Computed values

Task: estimate the a collision-limit estimate on ωB97M-V//PBE0-D3(BJ) result for the gas-phase reaction GaMe2(SiCl3) → GaMe2 + SiCl3 (remark: not checked against measurements).
Answer: upper bound on log10(k∞/s⁻¹) at 200 °C -15.4, upper bound on log10(k∞/s⁻¹) at 300 °C -9.5 and upper bound on log10(k∞/s⁻¹) at 400 °C -5.4

Q: What does a collision-limit estimate on ωB97M(2)//PBE0-D3(BJ) give for the gas-phase reaction LaCp3(C2H4) → LaCp3 + C2H4 (remark: not checked against measurements)?
A: The upper bound on log10(k∞/s⁻¹) at 200 °C is 12.7.